## Al(acac)(CH3)2/Ru(0001) adsorption complex, acac: acetylacetonate
rev-vdW-DF2 results
remark: this method missed its lab check on binding energies; a pose with a barely broken bond is lower; some starts fell apart, so it may be short-lived
harmonic ΔG_ads at 200 °C, 10 Pa: -0.66 eV
harmonic ΔG_ads at 300 °C, 10 Pa: -0.31 eV
harmonic ΔG_ads at 400 °C, 10 Pa: 0.03 eV

## surface-bound PH3 on silicon-terminated tetragonal MoSi2(112)
RPBE//rev-vdW-DF2 results
remark: the same calculation in rev-vdW-DF2 missed its lab check on binding energies
harmonic ΔG_ads at 200 °C, 10 Pa: 0.88 eV
harmonic ΔG_ads at 300 °C, 10 Pa: 1.09 eV
harmonic ΔG_ads at 400 °C, 10 Pa: 1.31 eV

## CH3NCH2/Mo(321) adsorption system
rev-vdW-DF2 results
remark: this method missed its lab check on binding energies
harmonic ΔG_ads at 200 °C, 10 Pa: -1.36 eV
harmonic ΔG_ads at 300 °C, 10 Pa: -1.09 eV
harmonic ΔG_ads at 400 °C, 10 Pa: -0.82 eV

## single-atom Cl adsorbate on the Rh(211) facet
optB88-vdW//rev-vdW-DF2 results
remark: the same calculation in rev-vdW-DF2 missed its lab check on binding energies
harmonic ΔG_ads at 200 °C, 10 Pa: -2.84 eV
harmonic ΔG_ads at 300 °C, 10 Pa: -2.64 eV
harmonic ΔG_ads at 400 °C, 10 Pa: -2.44 eV

## Ir(C2H4)2(acac) adsorbed on Ir(111), acac: acetylacetonate
r2SCAN+rVV10//rev-vdW-DF2 results
remark: the same calculation in rev-vdW-DF2 missed its lab check on binding energies
harmonic ΔG_ads at 200 °C, 10 Pa: -1.48 eV
harmonic ΔG_ads at 300 °C, 10 Pa: -1.15 eV
harmonic ΔG_ads at 400 °C, 10 Pa: -0.83 eV